DFT results

* MoO2Br2 adsorbed on Mo(321): rev-vdW-DF2 (remark: this method missed its lab check; some starts fell apart, so it may be short-lived) adsorption energy E$_{ads}$ (negative = bound) -6.47 eV, E$_f$ (vs. Mo(s), HBr(g), H$_2$O(g), H$_2$(g)) -7.10 eV
* CO adsorbed on Si-terminated t-MoSi$_2$(112): optB88-vdW//rev-vdW-DF2 (remark: the same calculation in rev-vdW-DF2 missed its lab check) adsorption energy E$_{ads}$ (negative = bound) -0.73 eV, formation energy relative to CH$_4$(g), H$_2$O(g) and H$_2$(g) 1.90 eV
* adsorbed CO on bare Rh(111), intact molecule, surface coverage 1.01 nm^-2: RPBE (remark: the same calculation in r2SCAN+rVV10 missed its lab check) adsorption energy (negative if bound) -1.60 eV
* aniline adsorbed on fluorinated bixbyite In2O3(111), with 3.4 bridging F per nm², intact molecule, surface coverage 0.56 nm^-2: RPBE-D3//r2SCAN+rVV10 (remark: not checked against measurements) adsorption energy (negative if bound) -1.61 eV
* ZnEt2 adsorbed on hydroxylated monoclinic ZrO2(-111), with 4.5 bridging OH per nm², intact molecule, surface coverage 0.75 nm^-2: HSE06-D3//r2SCAN+rVV10 (remark: not checked against measurements; a bond of the surface opens) adsorption energy (negative if bound) -1.72 eV
* dicobalt hexacarbonyl tert-butylacetylene adsorbed on dried amorphous SiO2, with strained, exposed Si and 1.4 free OH per nm², coverage 0.69 per nm², intact: RPBE-D3//r2SCAN+rVV10 (remark: the same calculation in r2SCAN+rVV10 missed its lab check; one small patch, and a learned potential made the glass; the surface is metastable, as it has a lower form) adsorption energy (negative if bound) -0.68 eV
* MeNH2 adsorbed on Si(100)-(2×1), with one H on each dimer atom, coverage 0.85 per nm², intact: ωB97M-V//r2SCAN+rVV10 (remark: not checked against measurements) adsorption energy (negative if bound) -0.34 eV
* SiH4 adsorbed on Si-terminated ZrSi2(021) (axes c < a < b): r2SCAN+rVV10//rev-vdW-DF2 (remark: the same calculation in rev-vdW-DF2 missed its lab check) adsorption energy E$_{ads}$ (negative = bound) -0.35 eV
* SiF$_2$I$_2$ adsorbed on the Si-terminated C54 TiSi$_2$(111) surface: r2SCAN+rVV10//rev-vdW-DF2 (remark: the same calculation in rev-vdW-DF2 missed its lab check) adsorption energy E$_{ads}$ (negative = bound) -0.48 eV, energy of formation from HF(g), SiH$_4$(g), HI(g) and H$_2$(g) -4.47 eV
* HCOOH(ads) on Ru(0001) with an initial EtCp coverage of 1.3 per nm², supercell area of 1.59 nm²: rev-vdW-DF2 (remark: this method missed its lab check on clean surfaces) adsorption energy E$_{ads}$ (negative = bound) -0.75 eV
* NH$_3$ on the Al-terminated (110) surface of Al$_3$Ta: optB88-vdW//rev-vdW-DF2 (remark: the same calculation in rev-vdW-DF2 missed its lab check) adsorption energy E$_{ads}$ (negative = bound) -0.86 eV
* TiCl$_4$ on clean monoclinic HfO$_2$(001), intact molecule, surface coverage 0.95 nm^-2: r2SCAN+rVV10 (remark: not checked against measurements; the surface is metastable, as it has a lower form; at best metastable, as a reacted form is lower in r2SCAN+rVV10) adsorption energy (negative if bound) -3.00 eV
* H$_2$O on an isolated monolayer of MoSe$_2$, intact molecule, surface coverage 0.66 nm^-2: RPBE-D3//r2SCAN+rVV10 (remark: not checked against measurements) adsorption energy (negative if bound) -0.15 eV
* (3-dimethylaminopropyl)dimethylindium adsorbed on hydroxylated β-Ga2O3(010), with 5.8 terminal OH and 5.8 bridging OH per nm², intact molecule, surface coverage 0.73 nm^-2: HSE06-D3//r2SCAN+rVV10 (remark: not checked against measurements; partly dissociated, with a bond stretched by over 18%; a bond of the surface opens) adsorption energy (negative if bound) -1.57 eV
* CF$_2$ on an isolated monolayer of WSe$_2$, intact molecule, surface coverage 0.66 nm^-2: HSE06-D3//r2SCAN+rVV10 (remark: not checked against measurements) adsorption energy (negative if bound) -0.20 eV
* Sn(NMe2)4 adsorbed on Si0.5Ge0.5(100)-(2×1), with one H on each dimer atom, intact molecule, surface coverage 0.82 nm^-2: HSE06-D3//r2SCAN+rVV10 (remark: not checked against measurements; one random arrangement of the alloy; at best metastable, as a reacted form is lower in r2SCAN+rVV10) adsorption energy (negative if bound) -0.84 eV